Computed values

Within r2SCAN meta-GGA, self-trapped holes (a peroxide at charge +2) in amorphous In-Ga-Zn oxide (In:Ga:Zn = 4:2:3) (mean over sites at the top of the valence band) (remark: a learned potential made the glass; not checked against measurements, and a related check on crystals missed) is found to have a transition level ε(0/2+) measured down from the CBM of 1.26 eV and a transition level ε(0/2+) measured from the VBM of -0.16 eV.

An In atom (bonded to 5 O; to 6 O without the defect; 2.52 Å from the defect) at interstitial H (charge -1; as H on metal; nearest metals In at 2.0 Å, In at 2.0 Å, In at 2.5 Å, In at 3.0 Å and Zn at 3.1 Å) in amorphous oxide with a metal composition of In:Ga:Zn = 10:1:1 was studied in LAK on r²SCAN geometries (remark: such values missed their lab check, which had only other elements; a learned potential made the glass; usually not the lowest form at this charge), where its ¹¹⁵In quadrupole coupling C_Q (eQV_zz/h) equals 264 MHz.

Within r2SCAN meta-GGA, the metal/barrier/metal stack of bcc W(110), 7 atomic planes of Ti-terminated NaCl-structure TiN(111), and bcc W(110) (listed from the bottom up, matched at 10:9:10 surface cells, strained by up to 1.3%, close-packed rows parallel) (remark: an idealized interface) is found to have a d between TiN and overlying tungsten of 2.35 Å, a minimum N–W separation across the TiN/upper W interface of 3.58 Å and a minimum Ti–W separation across the TiN/upper W interface of 2.72 Å.

Within LAK on r²SCAN geometries, an In atom (neighbours O at 2.08, 2.08, 2.13, 2.13 and 2.18 Å; nearest metal Zn at 2.98 Å; 3.24 Å from the defect) at interstitial H (charge 0; as H on metal; nearest metals Zn at 1.8 Å, Zn at 1.8 Å, Zn at 1.9 Å, Zn at 2.8 Å and In at 3.2 Å) in non-crystalline In-Zn oxide of metal composition In:Zn = 1:2 (remark: a learned potential made the glass; the isotropic part lacks core polarization; this form is never the stable one in HSE06) is found to have an isotropic hyperfine constant A_iso of ¹¹⁵In of -40.0 MHz, a ¹¹⁵In HFCC (smallest-magnitude principal component) of -39.6 MHz, a ¹¹⁵In hyperfine interaction along the principal axis of second-strongest coupling of -40.0 MHz and an A_max(¹¹⁵In) (hyperfine principal value of largest magnitude) of -40.4 MHz.

Within r²SCAN-D4//ωB97X-D3(BJ), the electron-induced loss of a singly charged oxygen cation from gas-phase VO(NH2)3 leaving neutral V(NH2)3 and 2 free electrons (remark: not checked against measurements) is found to have a thermochemical onset at 0 K of 20.50 eV.

Within r²SCAN+rVV10, polar orthorhombic ZrO2 (space group 29) with cation-site Dy at 12.5% and compensating O vacancies on 3.12% of the O sublattice (stress-free, one quasi-random Zr28Dy4O62 cell) (remark: not checked against measurements; a more distorted form of the stress-free polar phase is lower) is found to have an average high-frequency dielectric constant ε∞ of 4.87.

A free-standing 0.22 nm thick (111) film of Ir in Fm-3m (1 atomic layer, 300 K, current along [1-21]) was studied in RPBE on rescaled r²SCAN geometries (remark: not checked against measurements; the relaxation wasn't fully converged), where its G_ball/W (ΔEF = -0.2 eV) equals 9.73 G₀/nm, its G_ball/W (ΔEF = -0.1 eV) equals 9.70 G₀/nm, its G_ball/W (ΔEF = +0.1 eV) equals 8.99 G₀/nm and its G_ball/W (ΔEF = +0.2 eV) equals 8.48 G₀/nm.

the reaction CH2CHCH2* + O* → CH2CCH2* + OH* on the Ru(0001) surface was studied in harmonic transition-state theory on optB88-vdW//rev-vdW-DF2 (remark: the same calculation in rev-vdW-DF2 missed its lab check on barriers), where its log10 k_fwd (s⁻¹ per site, unit coverages) at 200 °C equals -1.9, its log10 k_fwd (s⁻¹ per site, unit coverages) at 300 °C equals 0.8, its log10 k_fwd (s⁻¹ per site, unit coverages) at 400 °C equals 2.6 and its common logarithm of the rate constant of the back reaction in s⁻¹ per site, at 300 °C and unit coverages equals 5.2.